{"compound": "MoCu5", "space_group": "R-3c", "method": "MACE-MPA-0 (machine-learned potential)", "elastic tensor component C44 [GPa]": 36.14, "polycrystalline Poisson's ratio ν (Hill average)": 0.372, "polycrystalline longitudinal sound velocity [km s⁻¹]": 5.003, "polycrystalline transverse sound velocity [km s⁻¹]": 2.258, "Debye temperature derived from elastic moduli [K]": 325.1}
{"compound": "NiPtSi", "space_group": "F4̄3m, No. 216", "method": "DFT (LDA)", "cell volume per atom [A^3/atom]": 13}
{"compound": "Ag₈Pd₁₂Eu₃P₆", "space_group": "Fm3̄m, No. 225", "method": "PBE+U", "formation energy [eV/atom]": -0.3}
{"compound": "Ga₅P₂As₃", "space_group": "I4̄m2, No. 119", "system": "-2.4% biaxial strain in the (001) plane, other dimensions held", "method": "DFT-PBE", "hole effective mass (harmonic mean over directions) [mₑ]": 0.124, "E_strained − E_unstrained [meV atom⁻¹]": 13.31, "mean in-plane normal stress in the tension-positive convention [GPa]": -4.130}